{"formula": "GaPdPtSc", "sg": "F-43m, #216", "xc": "DFT (r2SCAN)", "Ga 4s PDOS per atom integrated over occupied states": 1.2, "centroid of the occupied Ga 4s PDOS (EF = 0) [eV]": -7.14, "Ga 4p PDOS per atom integrated over occupied states": 2.4, "centroid of the occupied Ga 4p PDOS (EF = 0) [eV]": -3.61}